Formula; Space group; Method; Result
monoclinic Cu2ZrTeSeS; C2/m, #12; r2SCAN; energy spacing of the two uppermost valence bands 0.57 eV
trigonal In2As; P-3m1, #164; r2SCAN+rVV10; "In-5s N(EF) per eV per In atom 0.11; In-5p N(EF) per eV per In atom 0.17; As-4s N(EF) per eV per As atom 0.030; As-4p N(EF) per eV per As atom 0.27"
rhombohedral Mn2NiCuSb2; R3m, #160; r2SCAN; "Mn-projected spin moment magnitude from a calculation with spin-orbit coupling 4.07 Bohr magnetons; Ni-projected spin moment magnitude from a calculation with spin-orbit coupling 0.33 Bohr magnetons; net spin magnetisation including spin-orbit coupling 9.01 μB per formula unit"
monoclinic Ag5Ga2Al4; C2/m, #12; r2SCAN; "Ag-4d N(EF) per eV per Ag atom 0.048; Ga-4s N(EF) per eV per Ga atom 0.11; Ga-4p N(EF) per eV per Ga atom 0.37; Al-3p N(EF) per eV per Al atom 0.24"